DFT results

A loss peak (mostly the C-H stretch of CH3 bonded to O) in the infrared difference spectrum (after less before, reacting groups only, field normal to the surface, 20 cm-1 line width) of the step OMe* + H* → MeOH (earlier: MeOH dissociates at a bond to H) on bare Ir(111) (1.0 nm² cell) was studied in r²SCAN+rVV10 (remark: not checked against measurements; the product may have lower forms), where its IR int. loss (normalized per cell, height-matched single line) equals 19 km/mol.

A loss peak (mostly the umbrella of CH3 bonded to Si) in the infrared difference spectrum (after less before, reacting groups only, field normal to the surface, 20 cm-1 line width) of the step Cl* + SiMe3* → SiMe3Cl (earlier: SiMe3Cl dissociates at its bond to Cl) on bare Mo(110) (1.1 nm² cell) was studied in r²SCAN+rVV10 (remark: not checked against measurements; the product may have lower forms), where its IR int. loss (normalized per cell, height-matched single line) equals 1.9 km/mol.

A loss peak (mostly the C-O stretch of CO bonded to Ru) in the infrared difference spectrum (after less before, reacting groups only, field normal to the surface, 20 cm-1 line width) of the step O-Ru(C5H5)(CO)2* + H2O → O-Ru(OH)(CO)2* + CpH (earlier: RuCpEt(CO)2 binds at O-H and loses Et as C2H6) on α-cristobalite SiO2(101) with 4.9 single silanols per nm² (1.6 nm² cell) was studied in r²SCAN+rVV10 (remark: not checked against measurements; the product may have lower forms), where its IR int. loss (normalized per cell, height-matched single line) equals 64 km/mol.

Within r²SCAN+rVV10, a loss peak (mostly the O-H stretch of OH bonded to Si) in the infrared difference spectrum (after less before, reacting groups only, field normal to the surface, 20 cm-1 line width) of the step O-H* + MoO2Cl2 → O-MoO2Cl* + HCl on OH-functionalized Si(111) surface with one group bonded to each top-layer Si (cell area 1.2 nm²) (remark: not checked against measurements; an idealized termination; the product may have lower forms) is found to have an IR int. loss (normalized per cell, height-matched single line) of 76 km/mol.